Computed values

crystal, symmetry, system, theory, ionization potential (IP) [eV]
CuSbTe, Pnma, "(110) surface, 8.2 Å film", LDA, 5.0
PdCl2, -, "neutral Cl-site vacancy in a sheet, 36-atom supercell", PBEsol, 5.8
Pb3MgS3Se(010) slab, Cm, thickness t = 4.1 Å, r2SCAN, 5.2
Ac2MgO4(100) slab, I4/mmm, thickness t = 7.9 Å, r²SCAN+D4, 4.2
TlLu2F7(100) slab, Cmmm, thickness t = 6.9 Å, PBEsol, 7.7
TbSeO3Cl(010) slab, Pnma, thickness t = 3.5 Å, HISS, 8.5
AgLaCaTe3(010) slab, P21/m, thickness t = 4.3 Å, r2SCAN, 5.7
Zn2SnMgO4(010) slab, Cm, thickness t = 5.0 Å, HSE06, 5.2